DFT results

anisotropic Eliashberg theory in PBEsol gives PtBaRa7 (space group No. 107) a Tc obtained by solving the anisotropic Eliashberg equations of 0.0 K.